When the aqueous conversion of [Cu(C3H4N2)(H2O)3]⁺ (roughly seesaw, singlet, ligand bound by 1 ring N, protonated at ring N) to [Cu(C3H4N2)(H2O)2]⁺ (T-shaped, singlet, ligand bound by 1 ring N, protonated at ring N) (balanced by liquid water; ligand, in any protonation state: pyrazole) is calculated with ωB97M-V/SMD//B3LYP-D4 with no outer waters (remark: not checked against measurements), the standard Gibbs free energy change at 25 °C is -8.2 kJ mol⁻¹.
When the aqueous conversion of [Cr(HO2)3(H2O)3] (octahedral, quartet, ligand bound by 3 O, protonated at O ×3) to [Cr(HO2)3(H2O)2] (octahedral, quartet, ligand bound by 3 O and 1 OH, protonated at O ×2 and coordinated O) (balanced by liquid water; ligand, in any protonation state: peroxide) is calculated with PBE0-D3(BJ)/SMD//B3LYP-D4 with no outer waters (remark: not checked against measurements), the standard Gibbs free energy change at 25 °C is 16.1 kJ mol⁻¹.
When the aqueous conversion of [Nb(O2)2(OH)(H2O)3] (distorted dodecahedral, singlet, ligand bound by 4 O) to [Nb(HO2)(O2)(OH)2(H2O)2] (pentagonal bipyramidal, singlet, ligand bound by 3 O, protonated at O) (balanced by liquid water; ligand, in any protonation state: peroxide) is calculated with r2SCAN-D4/SMD//B3LYP-D4 with no outer waters (remark: not checked against measurements), the standard Gibbs free energy change at 25 °C is 16.3 kJ mol⁻¹.
We ran r2SCAN-D4/SMD//B3LYP-D4 with no outer waters on the aqueous conversion of [LaF3(H2O)5] (distorted dodecahedral, singlet) to [LaF3(H2O)2] (square pyramidal, singlet) (balanced by liquid water) (remark: not checked against measurements) and found that its standard Gibbs free energy change at 25 °C is -8.8 kJ mol⁻¹.